- Al12Si (space group Im-3), (310) slab, terminated by Al over 2 Al, Al and 2 Al: r2SCAN azimuthally averaged tensile surface stress 1.3 N/m